First-principles data

RPBE//r2SCAN+rVV10 run on Ni(111) carrying one adatom, reaction Ni(PF3)3* + PF3(g) → Ni(PF3)4* at the added Ni atom (originally bonded to 3 Ni), surface area of 1.30 nm² per cell (remark: not checked against measurements; a state may be metastable) finished: energy change on ligand uptake = 0.01 eV
HSE06-D3(BJ)//r2SCAN+rVV10 run on CoF2(110) surface, reaction Co* + F* + Hhfac(g) → Co(hfac)* + HF(g) at a top Co atom (originally bonded to 5 F), surface area of 1.25 nm² per cell (remark: not checked against measurements) finished: energy change on ligand uptake = -0.51 eV
HSE06-D3(BJ)//r2SCAN+rVV10 run on F-terminated bixbyite In2O3(111) (3.4 F nm⁻²), reaction In(NH2)2* + F* + NH3(g) → In(NH2)3* + HF(g) at a top In atom (originally bonded to 3 O and 3 F), surface area of 1.78 nm² per cell (remark: not checked against measurements) finished: energy change on ligand uptake = 0.74 eV
r2SCAN+rVV10 run on fluorinated (-111)-oriented slab of monoclinic ZrO2 with 18.0 × 10¹⁴ fluorine atoms per cm², reaction Zr* + F* + Hacac(g) → Zr(acac)* + HF(g) at a top Zr atom (originally bonded to 6 F; already out on the surface, 6.4 Å from its lattice site), 1.33 nm² cell of a rebuilt version of the surface (remark: not checked against measurements; includes a rearrangement of the surface; the surface has many rebuilt forms, and lower ones may exist; the surface is metastable, as it has a lower form) finished: energy change on ligand uptake = -0.89 eV